HSEsol gives orthorhombic ordered Rb0.5Na2.5As (Immm, no. 71) a computed E_g (direct) of 0.31 eV, a volumetric mass density of 2.32 g/cc and an energy relative to the most stable decomposition products of 40 meV/atom.
DFT (r2SCAN) gives monoclinic CrO4W (C2/m, no. 12) a computed E_g (direct) of 1.10 eV.